Calculated properties

Calculations on the band of the Al-N stretch of N bonded to Al and two C (mixed with the motion of the slab's own bonds; symmetric N-C stretch of CH3 bonded to N; one mode per cell) at the reacting site after the step SiMe2(NMe2)2 → SiMe2(NMe2)* + NMe2* on clean α-Al2O3(0001) surface (1.4 nm² cell) with DFT (PBEsol) (remark: not checked against measurements; other bonds also changed, which the equation doesn't show; the product may have lower forms; less sure, as it couples to atoms that were held) yield an IR band intensity per simulation cell (electric field along the surface normal) of 36 km/mol.
With r2SCAN meta-GGA, we obtain for a complex of chlorine with a Ge dangling bond (back-bonded to 2 Ge + 1 O) in the near-interface region of GeO2 on Ge(001) (0.8 Å into the Ge from interface 1) (remark: one site in one model; the site was built around H, so may be tight; a lower structure may be missing; not checked against measurements) a passivation reaction energy referenced to molecular Cl2 (E_F at Ge mid-gap, negative = exothermic) of -1.46 eV and an energy of the passivation reaction consuming HCl and liberating 1/2 H2, for a Fermi level in the middle of the Ge gap (negative values exothermic) of -0.49 eV.
Calculations on SiH2OCH(CH3)2* dissociation into CH3CH(CH3)O* and SiH2* on the Si/Ti-terminated Ti5Si3(0001) surface with harmonic transition-state theory on RPBE//rev-vdW-DF2 (remark: the program warned about an electronic state; the barrier may be too low, as DFT didn't follow the whole path) yield a log₁₀ of the forward rate constant k_f (s⁻¹) at 200 °C of 9.0, a log₁₀ of the forward rate constant k_f (s⁻¹) at 300 °C of 9.8, a log₁₀ of the forward rate constant k_f (s⁻¹) at 400 °C of 10.3 and a log₁₀(k_−1/s⁻¹), reverse step, per site with θ = 1 for each reacting adsorbate, T = 300 °C of 5.3.
Calculations on the reaction O-Si(SiCl3)Cl2* + Me2NNH2 → O-Si(SiCl3)Cl(NHNMe2)* + HCl (co-reactant's ligand exchange; following O-H* + Si2Cl6 → O-Si(SiCl3)Cl2* + HCl; the grafted Si is bonded to one O of the surface; SiCl3 = trichlorosilyl) on hydroxylated α-cristobalite SiO2(101) (single silanols, 4.9 OH/nm²) (1.63 nm² cell) with rev-vdW-DF2//r²SCAN+rVV10 (remark: not checked against measurements) yield an energy change on reactant adsorption (adsorbed minus separated) of -0.92 eV, a final-state energy with the by-product desorbed, referenced to the isolated reactants of -0.04 eV, an E_rxn at the preferred site among those considered (non-interacting reactants to non-interacting products) of -0.15 eV, an energy change on going from infinitely separated reactants to surface-bound products, before any desorb of -0.45 eV and a desorption energy of the gaseous byproduct of 0.41 eV.
With HSE06 hybrid DFT, we obtain for the complex formed by N substituting for O and P substituting for Si in hafnon (hafnium orthosilicate) (in its lowest form at each charge) (remark: not checked against measurements) a V_rel (q = 0) of -0.6 Å³, a dE_f/dε for biaxial strain in the (001) plane, tension positive, q = 0 of -21 meV/%, a minimum ∂E_form/∂ε over orientations, uniaxial tension along [100] with lateral relaxation, charge state 0 of -13 meV/% and a highest slope of formation energy vs. tensile strain among defect orientations, uniaxial stress along [100], charge 0 of -7 meV/%.
Calculations on Sn(CH3O)(CH3)3 + CH3OH → Sn(CH3O)2(CH3)2 + CH4 (gas-phase protonolysis) with r²SCAN-D4//ωB97X-D3(BJ) yield a ΔH_rxn at 298 K of -62.1 kJ/mol.
Calculations on Hf(CH3O)(MeCp)2 adsorbed on Si-terminated HfSi(210) (axes b < c < a) with rev-vdW-DF2 yield a net Bader charge of the adsorbate of 0.10 e, a ΔΦ (after minus before adsorption) at one adsorbate per 2.14 nm² of -0.88 eV and a largest harmonic frequency of the adsorbed species of 3154 cm^-1.
With PBE0-D3(BJ) on a saddle from the learned potential OrbMol-v2, we obtain for the gas-phase oxidative addition Ir(EtCp)(CO) + CH4 → IrH(EtCp)(CH3)(CO) (remark: not checked against measurements; DFT didn't confirm this saddle; strong spin-orbit coupling is left out) a TS electronic energy relative to the isolated reactants (singlet surface, step 2 of 2) of -65.6 kJ/mol.
With rev-vdW-DF2, we obtain for the band of the Mo-O stretch of O bonded to Hf and Mo (mixed with the wag of NH2 bonded to two Hf; one mode per cell) at the reacting site after the step N-H* + MoO2Cl2 → N-MoO2Cl* + HCl on amine-functionalized monoclinic HfO2(001) (3.8 bridging NH2 per nm², 3.8 bridging OH per nm²) (1.1 nm² cell) (remark: the product may have lower forms) an average bond length for the stretching mode of 1.805 Å.
Calculations on MoF5* + Si* → MoF4* + SiF* on Si-terminated tetragonal MoSi2(112) with a Si precoverage of 16.9 per nm² (1.24 nm² cell) with r²SCAN+rVV10//rev-vdW-DF2 (remark: the same calculation in rev-vdW-DF2 missed its lab check on clean surfaces' barriers; the layer has a lower arrangement that the search missed; the surface itself rearranges; the layer rearranges into a lower form than its reference; the clean surface was searched harder than the layer) yield a transition-state destabilisation relative to the clean surface, both energies referenced to the gas (positive = less stable) of 0.91 eV.
With HISS + transition-state theory with a kT/h prefactor, we obtain for a Si dangling bond (backed by three Si, a centre of the Pb family) near the interface of SiO2 on Si(001) (0.9 Å into the Si from interface 1, total charge 0, reaction: Si• + H2 → Si-H + H) (remark: one path at one site in one model; the released atom ends up bonded, not free; the same calculation in HSE06 missed its lab check) a log10 k_f (k_f in s⁻¹, ZPE-corrected) at 125 °C of 5.9 and a log10 k_f (k_f in s⁻¹, ZPE-corrected) at 400 °C of 9.0.
With optB88-vdW//rev-vdW-DF2, we obtain for adsorbed Mo(PF3) on Si-terminated Mo5Si3(110) (remark: the same calculation in rev-vdW-DF2 missed its lab check; a ligand is bound by another atom than usual) a formation energy referenced to solid Mo and gas-phase HF, PH3 and H2 of -1.51 eV.